Computed values

Calculations on trigonal InZnCsBr6 (space group P312, #149) with DFT (PBEsol) yield an elastic modulus C33 of 17.92 GPa, an elastic modulus C44 of 5.31 GPa, a maximum zone-centre vibrational frequency of the computational cell of 194.7 1/cm, a Poisson's ratio (Voigt–Reuss–Hill average) of 0.327, a longitudinal sound velocity v_l (polycrystalline) of 2.407 km s⁻¹ and an aggregate shear-wave velocity V_S of 1.221 km s⁻¹.
Calculations on trigonal Mn3BeTe4 (space group P3m1, #156) with r2SCAN+rVV10 (remark: not the ground state) yield a largest atomic spin magnetic moment of 4.459 μ_B.